Calculated properties

Crystal  Symmetry  System  Method  Result
IrCo  #166  -2.4% uniaxial strain along [0001]  MACE-MPA-0 (machine-learned potential)  energy relative to the unstrained cell 10.18 meV/atom; uniaxial stress, positive in tension -10.69 GPa
Bi₃SbTe₆  -  2D form, +2% uniaxial strain along a shortest lattice vector, other dimensions held  PBEsol  energy relative to the unstrained cell 2.098 meV/atom; uniaxial stress, positive in tension 1.107 N/m